Computed values

PET-MAD-S 1.6 (machine-learned potential) predicts that trigonal Cl₆KMgP (P312) (remark: without LO-TO splitting) has a top optical phonon of 367 cm-1.
PET-OMAD-S (machine-learned potential) predicts that tetragonal ordered In₀.₂Al₀.₈N (I4̄) (remark: without LO-TO splitting) has a top optical phonon of 695 cm-1.
LDA predicts that rock-salt InSe (Fm-3m) (+2% uniaxial strain along [001]) (remark: without LO-TO splitting) has a top optical phonon of 115 cm-1. As measured, unstrained InSe (γ (3R), R3m) has a highest zone-centre phonon of 225 cm⁻¹ (single crystal, A1 nonpolar mode, Raman scattering).
r2SCAN predicts that monoclinic Ni₆Sc₄TiV (C2/m) (at 10 GPa) (remark: without LO-TO splitting) has a top optical phonon of 310 cm-1.
PET-OMat-S (machine-learned potential) gives B2 CoGa (Pm3̄m) (remark: without LO-TO splitting) a top optical phonon of 227 cm-1.
SevenNet-0 (machine-learned potential) gives tetragonal AgSc₂Zr₂ (I4/mmm) (remark: without LO-TO splitting) a top optical phonon of 157 cm-1.
MACE-MPA-0 (machine-learned potential) predicts that Ti3Zn2Cd (Cmmm) (remark: without LO-TO splitting) has a top optical phonon of 229 cm-1.
rVV10 predicts that trigonal Hf₂Se₂Te₄W (P3m1) (remark: without LO-TO splitting) has a top optical phonon of 213 cm-1.
r2SCAN+rVV10 gives monoclinic ClHPbSe (C2/m) (under biaxial strain of +3% in the (001) plane, other dimensions fixed) (remark: without LO-TO splitting) a top optical phonon of 2382 cm-1.
r2SCAN gives tetragonal Ga₂GdIr₂ (I4/mmm) (remark: without LO-TO splitting) a top optical phonon of 260 cm-1.
PET-OMat-S+D3(BJ) (machine-learned potential) gives triclinic BiF₁₂MgSb (P1) (under biaxial strain of +3% in the (001) plane, other dimensions fixed) (remark: without LO-TO splitting) a top optical phonon of 667 cm-1.
PBEsol gives tetragonal AgSe₂Y (P4̄2₁m) (remark: without LO-TO splitting) a top optical phonon of 199 cm-1.
PET-OMAD-S (machine-learned potential) gives tetragonal AgCu₈ (I4/mmm) (remark: without LO-TO splitting) a top optical phonon of 250 cm-1.
PET-OMat-S (machine-learned potential) predicts that rhombohedral AlCTi₂ (R3̄m) (under biaxial strain of -1.5% in the (112̄0) plane, other dimensions fixed) (remark: without LO-TO splitting) has a top optical phonon of 673 cm-1.
PET-OMAD-S (machine-learned potential) predicts that rhombohedral Ag₂As₃CuSr₃ (R32) (ε_biax = -1% in the (101̄0) plane) (remark: without LO-TO splitting) has a top optical phonon of 230 cm-1.
PET-OMat-S (machine-learned potential) predicts that orthorhombic ordered Al₀.₅In₀.₅P₀.₂₅As₀.₂₅Sb₀.₅ (Fmm2) (+1% [100] uniaxial strain) (remark: without LO-TO splitting) has a top optical phonon of 342 cm-1.